First-principles data

formula & space group & method & remark & energy of mixing from TiSn3S8 and TiZr3S8 in the R-3m structure [meV/atom] \\
\hline
TiZr2SnS8 & C2/m & WC & doubtful: it includes the strain energy of another functional's geometry & 33.70 \\